First-principles data

At the r²SCAN level, a Ga atom (bonded to 4 O; 3.43 Å from the defect) at an O vacancy (charge 0; the missing O was bonded to 3 In and 1 Ga; nearest metals In at 1.7 Å, In at 2.0 Å, In at 2.4 Å, Ga at 2.4 Å and Ga at 3.4 Å) in amorphous InGaO_x (In/Ga = 1/1) (remark: not checked against measurements; a learned potential made the glass; with the core hole its sign may differ) shows an initial-state gallium 1s core-electron binding energy minus its mean value in the film without defects of 0.03 eV and an initial-state chemical shift of the Ga 1s XPS binding energy from the same atom's defect-free value of -0.07 eV.